Calculated properties

DFT (PBEsol) predicts that a F_C center in zinc-blende silicon carbide (+2 charge state with 1 unpaired e⁻) (remark: from a small supercell, whose images affect the defect strongly) has a nearest-neighbor F–Si distance of 1.92 Å and a d(F–Si) for the 2nd–4th nearest Si atoms of 2.27 Å.